Calculated properties

Fe2Al3Si (space group Fd-3m) | r2SCAN | bulk modulus B: 136 GPa
Bi$_{2}$TbO$_{4}$Cl (space group P4/mmm) | r2SCAN | bulk modulus B: 78 GPa
V$_{3}$SnO$_{9}$ (space group Cc) | r²SCAN+U | bulk modulus B: 40 GPa
Ga$_{4}$AuAg$_{3}$Ba$_{2}$ (space group P$\bar{4}$m2) | r2SCAN | bulk modulus B: 56 GPa
C9H10N2S (space group P-1) | r²SCAN+rVV10 | bulk modulus B: 14 GPa
C3H5LiO2 (space group P21/c) | r²SCAN+rVV10 | bulk modulus B: 14 GPa
rock-salt SnSb | r²SCAN+rVV10 | bulk modulus B: 61 GPa
Co2PtSe4 (space group Fd-3m) | r2SCAN | bulk modulus B: 119 GPa
SnCa$_{2}$Se$_{4}$ (space group Cmmm) | r²SCAN+rVV10 | bulk modulus B: 40 GPa
Ca2MoNi3P4 (space group P-4m2) | r2SCAN | bulk modulus B: 128 GPa
Zn$_{3}$Sc$_{2}$Y (space group P4/mmm) | r2SCAN | bulk modulus B: 76 GPa
C5H4AgF3N2O3S (space group C2/c) | r²SCAN+rVV10 | bulk modulus B: 15 GPa
U$_{2}$K$_{2}$O$_{7}$ (space group P2$_{1}$/c) | r2SCAN | bulk modulus B: 65 GPa
Pt$_{7}$CaSr$_{2}$B$_{2}$ (space group R$\bar{3}$m) | r2SCAN | bulk modulus B: 144 GPa
Fe$_{4}$TiHf (space group F$\bar{4}$3m) | r2SCAN | bulk modulus B: 151 GPa
PtLa$_{5}$Sb$_{2}$ (space group Pbam) | r²SCAN+rVV10 | bulk modulus B: 55 GPa